- Ba12HfO8(O2)6 (I4/mmm, No. 139): DFT (r2SCAN) energy of formation -2.50 eV/atom
- Ca6Bi2S9 (Cmcm, No. 63): r²SCAN+rVV10 density 3.90 g/cm³, energy above competing phases 28 meV/atom, cohesive energy 4.57 eV/atom
- Li4Sr2CaSi2N6 (Cm), (131) surface: DFT (r2SCAN) surface energy 1.03 J/m2
- Cr3Si-type Mo3Sn(1 1 0) surface, slab: large: RPBE adsorption energy of N by RPBE -1.12 eV, adsorption energy of O by RPBE -1.00 eV, adsorption energy of N less that of O by RPBE -0.12 eV
- Co3SiN4(2 3 0) surface (Pmn21, No. 31): DFT (r2SCAN) work function 5.06 eV
- Ta17Se3S4 (C2/m): r²SCAN+rVV10 volume 17.7 Å³/atom
- ScHf4TaO12(1 0 0) surface (Cmm2, No. 35): DFT (r2SCAN) adsorption energy of whole H2 in r2SCAN -0.27 eV
- Th13O14Te12 (P4/nmm, No. 129): r²SCAN+rVV10 elongation of the equilibrium shape 1, share of the equilibrium shape on its main form of face 70 %, mean surface energy of the equilibrium shape 0.55 J/m²
- Ga2Al2Ge4TeSe3 (R3m, No. 160): r²SCAN+rVV10 Young's modulus 56 GPa
- ThZnAsN (R-3m, No. 166): DFT (r2SCAN) shear modulus 53 GPa, Young's modulus 136 GPa
- Ta6Ni16Ga4Ge3(3 0 1) surface (I4/mmm, No. 139), no spin: DFT (r2SCAN) surface energy 2.24 J/m2
- GeTa16Mo8Se47 (Cm, No. 8): DFT (r2SCAN) (remark: the magnetic order is undecided) net moment 0.03 μB/atom
- Na3ScF6 (sodium hexafluoroscandate) (P21/c, No. 14): DD-r²SCANH calculated band gap 13.35 eV
- Cu2GeSe2S(0 1 0) surface (Imm2, No. 44): DFT (r2SCAN) surface energy 0.29 J/m2
- CaNb2Se4(1 0 0) surface (Pbcn, No. 60): DFT (r2SCAN) surface energy 0.69 J/m2
- ZrZn3 (P63/mmc, No. 194): DFT (r2SCAN) density 7.45 g/cm³, energy above competing phases -4 meV/atom, cohesive energy 2.85 eV/atom, states at Fermi level 0.42 per eV per atom
- Pt2ThO6 (P-31m): DFT (r2SCAN) density 10.05 g/cm³, energy above competing phases 53 meV/atom, cohesive energy 5.58 eV/atom
- Li2Mg3W5N10(0 0 1) surface (Cmcm, No. 63): the study of adsorption in HSE06+D4 (starting from r²SCAN's structures) adsorption energy of Cl by HSE06+D4 -2.99 eV
- CrZr2V2O12 (Pbcn, No. 60): hybrid DFT (HSE06) calculated band gap 3.46 eV
- Sc6Rh8Pb3(0 0 1) surface (P4/mmm, No. 123): DFT (r2SCAN) (remark: on (001), nearest to Pb) barrier to splitting gaseous H2O in r2SCAN 1.77 eV, barrier to splitting adsorbed H2O in r2SCAN 1.88 eV, transition-state energy for splitting H2O in r2SCAN 1.77 eV
- Zr4CN (I41md), neutral N vacancy: DFT (r2SCAN) change of the net moment by a vacancy 0.00 μB
- LiCuHgHfO4 (P2/c, No. 13): DFT (r2SCAN) volume 13.3 Å³/atom
- CuMg2AlSe4 (I-42m, No. 121): r²SCANh calculated band gap 2.69 eV
- SrBe3O4 (P6322, No. 182): DFT (r2SCAN) density 3.65 g/cm³, energy above competing phases -9 meV/atom, cohesive energy 6.06 eV/atom